crystal; system; theory; remark; result
CoCl on Si-terminated CoSi₂(111) with 6.3 I atoms per nm² preadsorbed; A = 1.12 nm²; optB88-vdW//rev-vdW-DF2; "the same calculation in rev-vdW-DF2 missed its lab check on clean surfaces; the layer has a lower arrangement that the search missed"; "formation energy with Co(s), HCl(g) and H₂(g) as reference states -0.94 eV; change in adsorption energy relative to the clean surface (positive = weaker binding) 0.24 eV"
elementary reaction SiH₃N(CH₃)₂* → SiH₂N(CH₃)₂* + H* on the Si-terminated (111) surface of C54-phase TiSi₂ at a preadsorbed F coverage of 13.2 nm⁻²; A = 1.36 nm²; RPBE//rev-vdW-DF2; "the surface itself rearranges; the layer rearranges into a lower form than its reference; it may split as it lands; the layer has a lower arrangement that the search missed; the barrier may be too high, as the path starts above the reactants' lowest state; counts from the reactant's rearranged layer; the top may be too high, as its layer is in a higher form than the reactant's; the search may have missed a lower arrangement of the layer; may include a further rebuilding of the surface; the layer is metastable"; transition-state energy relative to the adsorbed reactant 1.21 eV
amorphous In-Zn oxide (In:Zn = 1:3); "O atom (neighbours Zn at 1.92 Å (which has 4 O), Zn at 1.93 Å (4 O), In at 2.06 Å (5 O), Zn at 2.32 Å (4 O); 3.52 Å from the defect) at an O vacancy (charge +2; the missing O was bonded to 2 In and 1 Zn; nearest metals In at 2.4 Å, In at 2.4 Å, Zn at 2.7 Å, Zn at 3.0 Å and Zn at 3.4 Å)"; r2SCAN with a full core hole; "such values missed their lab check; a learned potential made the glass"; "E_onset(with defect) − E_onset(without defect) for the same atom's O K-edge absorption -0.15 eV; O K-edge absorption centroid shift relative to the same atom without the defect 0.03 eV"
Ru(acac)2(CO)₂* → Ru(acac)(CO)₂* + acac* on Ru(0001)/H (5.0 H per nm²); 1.59 nm² cell, acac: acetylacetonate; optB88-vdW//rev-vdW-DF2; "the same calculation in rev-vdW-DF2 missed its lab check on clean surfaces' barriers; the search may have missed a lower arrangement of the layer; DFT didn't follow the whole path; the clean surface's value is doubtful"; transition-state energy relative to that on the clean surface, both referenced to the gas phase 0.15 eV